Calculated properties

r2SCAN+rVV10 gives the reaction [C4H9S]* + MoO2Cl2 → Cl* + [C4H9S]MoO2Cl* at a full inhibitor layer of butanethiol (bound by BuSH → C4H9S* + ½ H2; 5.7 per nm²) on bare Ru(0001) slab (1.57 nm² periodic slab model) (remark: not checked against measurements) an E(adsorbed products) − E(separated reactants) of -1.22 eV.